Calculated properties

We ran PBEsol on the neutral B$_\text{i}$ defect in TaAl$_2$C$_2$ (P6$_3$/mmc, no. 194) (40-site supercell) (remark: doubtful: the average over energy may be far from the value at the Fermi level itself, and can even change the other way) and found that its DOS near E$_F$ (about ±0.4 eV) is 0.234 states/eV per atom.